Simulation summary

compound	symmetry	case	functional	remark	result
PbZn₃SSe₃	#25	+1.5% strain along the [010] axis, no transverse cell relaxation	DFT (PBEsol)	doubtful	hole mass (harmonic mean over directions) 0.704 m_e
Al₅GaP₅As	#25	-	r2SCAN meta-GGA	-	hole mass (harmonic mean over directions) 0.366 m_e
high-pressure clinoenstatite (MgSiO₃)	#15	-	DFT (PBEsol)	doubtful	hole mass (harmonic mean over directions) 2.559 m_e
LuSeO₃F	#2	-1.5% biaxial strain parallel to (001)	r2SCAN meta-GGA	-	hole mass (harmonic mean over directions) 2.008 m_e; energy relative to the unstrained cell 4.035 meV/atom; mean in-plane stress, positive in tension -2.119 GPa
chalcopyrite CuBSe₂	-	3 GPa	DFT (PBEsol)	-	hole mass (harmonic mean over directions) 0.336 m_e
SnGeSe2	Pmn21	+0.5% uniaxial strain along [100]	r2SCAN meta-GGA	-	hole mass (harmonic mean over directions) 0.277 m_e
YBiCu₂Te₄	#10	-	AM05	doubtful	hole mass (harmonic mean over directions) 0.499 m_e
MgZn₄S₃Se₂	#160	-	r2SCAN meta-GGA	-	hole mass (harmonic mean over directions) 0.427 m_e; shear modulus (Hill average) 29.52 GPa; Young's modulus (Hill average) 77.45 GPa; elastic constant C11 116.2 GPa; elastic constant C12 48.24 GPa
SrP₂PtO₆	#166	-	r2SCAN meta-GGA	-	hole mass (harmonic mean over directions) 2.109 m_e
K₂MgPbI₆	#225	-	HSE06 hybrid DFT	doubtful	hole mass (harmonic mean over directions) 0.905 m_e
MgMnF6	P312	-	SCAN	doubtful	hole mass (harmonic mean over directions) 3.353 m_e
BaNiF₆	#166	+4.5% biaxial strain parallel to (0001)	AM05	doubtful	hole mass (harmonic mean over directions) 6.590 m_e
LaGaH₄F₂	#139	-	DFT (PBEsol)	doubtful	hole mass (harmonic mean over directions) 0.517 m_e
Cu₃TaS₃Te	#160	-	r2SCAN meta-GGA	-	hole mass (harmonic mean over directions) 0.628 m_e
anosovite-type Ta₃N₅	-	+4.5% shear, axes [001] and [010]	DFT (PBEsol)	doubtful	hole mass (harmonic mean over directions) 0.550 m_e
C6H4ClNO	P21	+2% biaxial strain in the (100) plane, other dimensions held	rVV10	doubtful	hole mass (harmonic mean over directions) 2.419 m_e
In₃Al₃Sb₂As₄	#156	-	MS1	-	hole mass (harmonic mean over directions) 0.139 m_e; median energy of the optical transitions 3.901 eV
RbAlP	#12	-	DFT (PBEsol)	-	hole mass (harmonic mean over directions) 0.469 m_e; shear modulus (Hill average) 20.63 GPa; Young's modulus (Hill average) 50.56 GPa; Poisson's ratio (Hill average) 0.226; longitudinal speed of sound in a polycrystal 4.299 km/s
Cs3ScF6	Fm-3m	-	mTASK	doubtful	hole mass (harmonic mean over directions) 1.576 m_e
SrO	P63/mmc	-1% biaxial strain in the (11-20) plane	r2SCAN meta-GGA	-	hole mass (harmonic mean over directions) 0.841 m_e; median energy of the optical transitions 9.095 eV; energy relative to the unstrained cell 2.303 meV/atom; mean in-plane stress, positive in tension -1.998 GPa
Y₄S₃O₄	#38	1.5 GPa	vdW-DF-cx	-	hole mass (harmonic mean over directions) 0.890 m_e
Rb₂CsNbO₄	#121	+3% shear, axes [001] and [100]	DFT (PBEsol)	doubtful	hole mass (harmonic mean over directions) 2.894 m_e
Ag₂GaAsSe₄	#82	-	SCAN+rVV10	-	hole mass (harmonic mean over directions) 0.628 m_e; median energy of the optical transitions 3.196 eV
BaCaCdAs₂	#36	-	r2SCAN meta-GGA	-	hole mass (harmonic mean over directions) 0.268 m_e